Calculated properties

Compound	Symmetry	Functional	Average distance from the Cd site to its 8 nearest neighbors [angstrom]
CdF8Sr3	C2/m, #12	PBEsol	2.388